We ran r2SCAN+rVV10 on r2SCAN geometries on cleavage along a (100) plane doped with Hf at Mo sites in Mo (molybdenum) (Im-3m) (2.52 Hf per nm² or 1 per 4 primitive cells of the plane, neutral cell, cut between atomic planes 1.58 Å apart) (remark: not checked against measurements; r2SCAN probably overstates the clean faces' magnetism) and found that its change in the rigid work of separation per Hf atom (from the pure crystal's) is -0.81 eV, its peak traction (in rigid separation, estimated at r2SCAN's peak opening) is 42.7 GPa and its relative change in the peak traction (from the pure crystal's, estimated at r2SCAN's peak opening) is -4.3 %.